{"formula": "defect complex of C_O and H near the interface of amorphous Al2O3 on amorphous In3GaZn2O8", "case": "a-Al2O3 side of interface 1, d = 0.3 Å", "xc": "HSE06 hybrid DFT", "remark": "one site in one model; a metastable level; the glass itself may hold the carrier; includes a wider rearrangement of the stack; its depth differs with its charge; this method missed its lab check", "trap energy ET − EV for the +4/+3 transition, with respect to the a-In3GaZn2O8 valence band [eV]": 1.62}